Simulation summary

Nb₂O₅ in Pmmn | r²SCAN (remark: doubtful: it includes the strain energy of another functional's geometry) | energy relative to the I4/mmm structure -156.1 meV/atom